Compound  Space group  Theory  Reflectance (450 nm) [%]  Reflectance (550 nm) [%]  Reflectance (633 nm) [%]  Reflectance (650 nm) [%]
ScFePH  P4/nmm, tetragonal  DFT-r2SCAN  38  49  50  50
La2Pd4AuZn3  P-4m2  DFT-r2SCAN  48  47  60  62
Cu$_6$ZnGe  P$\bar{6}$m2, hexagonal  DFT-r2SCAN  60  62  77  78
Hf$_2$ZrNbN  P4/mmm, tetragonal  DFT-r2SCAN  48  54  56  57